Simulation summary

hcp Ru (10-12)[1-210] symmetric tilt grain boundary containing Nb, solute concentration at the boundary of 1 atom/0.69 nm²
functional: DFT (PBEsol)
remark: only its sign in r2SCAN was checked against measurements
Rice-Wang change in the work of separation per solute atom (negative if embrittling) (solute at its most stable site on either fracture surface): 0.07 eV

O at the coincidence interface of Ir(111) with bcc Ta(110), one solute atom per 0.77 nm², matched at 6:5 surface cells, rotated by 19.5°, Ta strained by 0.8% and -1.3%
functional: DFT (PBEsol)
remark: the same calculation in r2SCAN missed its lab check; an idealized interface, with no sites tried inside the Ta; the conductor would break within itself first
Rice-Wang change in the work of separation per solute atom (negative if embrittling) (solute on the Ir fracture surface): 1.56 eV

Al substituting for Ti at the (113) twin boundary in C54 TiSi2, one solute atom per 0.72 nm², with a the shortest axis and c the longest
functional: DFT (PBEsol)
remark: not checked against measurements; the fracture surfaces are metastable
Rice-Wang change in the work of separation per solute atom (negative if embrittling) (solute at its most stable site on either fracture surface): -1.09 eV

P substitution for Al at the (101)[010] symmetric tilt GB in CuAl₂ (θ phase), solute concentration at the boundary of 1 atom/0.92 nm²
functional: DFT (PBEsol)
remark: not checked against measurements; a lower structure of the clean boundary exists
Rice-Wang change in the work of separation per solute atom (negative if embrittling) (solute at its most stable site on either fracture surface): -0.59 eV

Ta at the Mo(110)/N-terminated wurtzite AlN(000-1) coincidence interface, one solute atom per 0.84 nm², with AlN strained 1.4% and -0.6% to fit a 6:5 surface-cell match at 19.5° rotation
functional: DFT (PBEsol)
remark: the same calculation in r2SCAN missed its lab check; an idealized interface, with no sites tried inside the AlN; includes a transfer of charge that parted faces wouldn't have
Rice-Wang change in the work of separation per solute atom (negative if embrittling) (solute on the AlN fracture surface): -3.96 eV

Cu substituting for Co at the coincidence interface of Si-terminated CoSi2(111) with N-terminated WC-type TaN(0001), one solute atom per 0.86 nm², with TaN strained -2.2% and -2.2% to fit a 7:12 surface-cell match at 10.9° rotation
functional: RPBE
remark: the same calculation in r2SCAN missed its lab check; an idealized interface, with no sites tried inside the TaN; a lower structure may exist; the clean interface may be only metastable; the conductor would break within itself first; the fracture surfaces are metastable
Rice-Wang change in the work of separation per solute atom (negative if embrittling) (solute on the CoSi2 fracture surface): -0.25 eV

Cu replacing Si at the Σ11 (113)[1-10] STGB in fluorite-structure CoSi₂, solute concentration at the boundary of 1 atom/0.94 nm²
functional: DFT (PBEsol)
remark: not checked against measurements; the fracture surfaces are metastable
Rice-Wang change in the work of separation per solute atom (negative if embrittling) (solute at its most stable site on either fracture surface): -0.31 eV

Cl substituting for W at the (103)[010] symmetric tilt grain boundary in C11b WSi2, one solute atom per 1.00 nm²
functional: DFT (PBEsol)
remark: not checked against measurements; a lower, rearranged form isn't counted
Rice-Wang change in the work of separation per solute atom (negative if embrittling) (solute left where the cleavage finds it): -5.33 eV

Cu in the Σ5 (001) twist grain boundary of BCC Mo, solute concentration at the boundary of 1 atom/0.99 nm²
functional: DFT (PBEsol)
remark: only its sign in r2SCAN was checked against measurements
Rice-Wang change in the work of separation per solute atom (negative if embrittling) (solute left where the cleavage finds it): -0.55 eV

S substituting for Co at the coincidence interface of Si-terminated CoSi2(111) with β-Si3N4(0001), one solute atom per 0.49 nm², matched at 4:1 surface cells, rotated by 0°, Si3N4 strained by -1.2% and -1.2%
functional: RPBE
remark: the same calculation in r2SCAN missed its lab check; an idealized interface, with no sites tried inside the Si3N4; the fracture surfaces are metastable
Rice-Wang change in the work of separation per solute atom (negative if embrittling) (solute on the CoSi2 fracture surface): -1.00 eV

F in an interstitial site of the (114) symmetric tilt grain boundary about [1-10] in C11b MoSi₂, solute concentration at the boundary of 1 atom/0.81 nm²
functional: r2SCAN meta-GGA
remark: not checked against measurements; the host has moments that may be an artifact; the fracture surfaces are metastable
Rice-Wang change in the work of separation per solute atom (negative if embrittling) (solute at its most stable site on either fracture surface): -3.56 eV
change in the work of separation per area (solute at its most stable site on either fracture surface): -0.70 J/m²
free-surface segregation energy from an interstitial site in bulk MoSi2 (negative if bound) (solute at its most stable site on either fracture surface): -6.99 eV

interfacial B in the Mo(110)/Si₃N₄(0001) coincidence interface (beta polymorph of Si₃N₄), one solute atom per 1.05 nm², with Si₃N₄ strained 3.6% and 1.5% to fit a 15:2 surface-cell match at 19.5° rotation
functional: RPBE
remark: the same calculation in r2SCAN missed its lab check; an idealized interface, with no sites tried inside the Si3N4; the fracture surfaces are metastable; includes a transfer of charge that parted faces wouldn't have
Rice-Wang change in the work of separation per solute atom (negative if embrittling) (solute on the Si3N4 fracture surface): -1.66 eV

Ni-site Al at the (101) twin boundary in NiSi (MnP structure type), solute concentration at the boundary of 1 atom/1.01 nm²
functional: r2SCAN meta-GGA
remark: not checked against measurements; the fracture surfaces are metastable
Rice-Wang change in the work of separation per solute atom (negative if embrittling) (solute left where the cleavage finds it): -0.38 eV
change in the work of separation per area (solute left where the cleavage finds it): -0.06 J/m²
free-surface segregation energy from a substitutional site in bulk NiSi (negative if bound) (solute left where the cleavage finds it): -2.12 eV

Cu substituting for Ru at the coincidence interface of RuAl(110) with Ti-terminated TiN(111), one solute atom per 1.64 nm², matched at 13:21 surface cells, rotated by 11.3°, TiN strained by 1.7% and -1.2%
functional: RPBE
remark: the same calculation in r2SCAN missed its lab check; an idealized interface, with no sites tried inside the TiN; the conductor would break within itself first
Rice-Wang change in the work of separation per solute atom (negative if embrittling) (solute on the RuAl fracture surface): -0.57 eV

interstitial O at the coincidence interface of tetragonal MoSi2(110) with bcc Ta(110), 1.06 nm² of interface per solute atom, supercell with 3:7 surface cells, rotation angle 24.7°, in-plane strains in Ta of 1.4% and -3.1%
functional: DFT (PBEsol)
remark: the same calculation in r2SCAN missed its lab check; an idealized interface, with no sites tried inside the Ta; the conductor would break within itself first
Rice-Wang change in the work of separation per solute atom (negative if embrittling) (solute on the Ta fracture surface): -1.15 eV

Si segregated to the coincidence interface between Cu(111) and Ru(0001), 0.72 nm² of interface per solute atom, supercell with 13:12 surface cells, rotation angle 16.1°, in-plane strains in Ru of -2.7% and -2.7%
functional: r2SCAN meta-GGA
remark: this method missed its lab check; an idealized interface, with no sites tried inside the Ru; the conductor would break within itself first
Rice-Wang change in the work of separation per solute atom (negative if embrittling) (solute on the Cu fracture surface): 0.07 eV
change in the work of separation per area (solute on the Cu fracture surface): 0.02 J/m²

Zn at the Σ11 (113)[1-10] symmetric tilt grain boundary of fcc Rh, solute concentration at the boundary of 1 atom/0.84 nm²
functional: DFT (PBEsol)
remark: only its sign in r2SCAN was checked against measurements
Rice-Wang change in the work of separation per solute atom (negative if embrittling) (solute at its most stable site on either fracture surface): -0.67 eV

Ag substituting for Al at the Σ5 (210)[001] symmetric tilt grain boundary in L12 Al3Sc, one solute atom per 1.12 nm²
functional: DFT (PBEsol)
remark: not checked against measurements
Rice-Wang change in the work of separation per solute atom (negative if embrittling) (solute at its most stable site on either fracture surface): 0.45 eV

Cl substituting for Si at the coincidence interface of tetragonal MoSi2(110) with Si-terminated 3C-SiC(111), one solute atom per 0.71 nm², with SiC strained -2% and -2.3% to fit a 4:9 surface-cell match at 0.1° rotation
functional: r2SCAN meta-GGA
remark: this method missed its lab check; an idealized interface, with no sites tried inside the SiC; includes a transfer of charge that parted faces wouldn't have
Rice-Wang change in the work of separation per solute atom (negative if embrittling) (solute on the SiC fracture surface): -2.68 eV
change in the work of separation per area (solute on the SiC fracture surface): -0.61 J/m²

interstitial C at the coincidence interface of tetragonal MoSi2(110) with two sheets of graphene, one solute atom per 0.71 nm², matched at 4:13 surface cells, rotated by 13.9°, graphene strained by 2.1% and 1.8%
functional: rev-vdW-DF2
remark: the same calculation in r2SCAN missed its lab check; an idealized interface, with no sites tried inside the graphene
Rice-Wang change in the work of separation per solute atom (negative if embrittling) (solute on the MoSi2 fracture surface): -0.20 eV

S substituting for Al at the coincidence interface of RuAl(110) with Ti(0001), one solute atom per 1.26 nm², matched at 10:18 surface cells, rotated by 5.3°, Ti strained by -2.2% and -4.2%
functional: DFT (PBEsol)
remark: the same calculation in r2SCAN missed its lab check; an idealized interface, with no sites tried inside the Ti; the conductor would break within itself first
Rice-Wang change in the work of separation per solute atom (negative if embrittling) (solute on the Ti fracture surface): -0.75 eV

interfacial B in the Cu(111)/Si₃N₄(0001) coincidence interface (beta polymorph of Si₃N₄), one solute atom per 0.50 nm², with Si₃N₄ strained -0.3% and -0.3% to fit a 9:1 surface-cell match at 0° rotation
functional: DFT (PBEsol)
remark: the same calculation in r2SCAN missed its lab check; an idealized interface, with no sites tried inside the Si3N4; the fracture surfaces are metastable; the conductor would break within itself first; includes a transfer of charge that parted faces wouldn't have
Rice-Wang change in the work of separation per solute atom (negative if embrittling) (solute on the Si3N4 fracture surface): -1.90 eV

Th segregated to the Ir(111)/Ru(0001) coherent interface, 0.77 nm² of interface per solute atom, supercell with 1:1 surface cells, rotation angle 0°, in-plane strains in Ru of 0.5% and 0.5%
functional: RPBE
remark: the same calculation in r2SCAN missed its lab check; an idealized interface, with no sites tried inside the Ru; the conductor would break within itself first
Rice-Wang change in the work of separation per solute atom (negative if embrittling) (solute on the Ru fracture surface): -2.20 eV

Ru at the Mo(110)/α-Al₂O₃(0001) coincidence interface with Al-terminated α-Al₂O₃, one solute atom per 0.77 nm², with Al₂O₃ strained 2.4% and -3.9% to fit a 11:4 surface-cell match at 7.1° rotation
functional: RPBE
remark: the same calculation in r2SCAN missed its lab check; an idealized interface, with no sites tried inside the Al2O3; the cell's two interfaces act on each other across the thin layer
Rice-Wang change in the work of separation per solute atom (negative if embrittling) (solute on the Mo fracture surface): -0.32 eV